Compound; Symmetry; System; Method; a_iso(¹⁷O) [MHz]; A_dip(¹⁷O) (A∥ = A_iso + 2A_dip) [MHz]; ¹⁷O C_Q [MHz]; Spin density integrated over the atom's Voronoi cell [electrons]
monoclinic HfO2; P21/c; Lu on Hf's site next to Ti on Hf's site, charge +1, spin 1, about C1 symmetry, nucleus: O with 1 Ti at 2.08 Å and 2 Hf at 2.23 to 2.27 Å, with the most spin; PBEsol on HSE06 geometries; -10.8; -39.2; -7.75; 0.537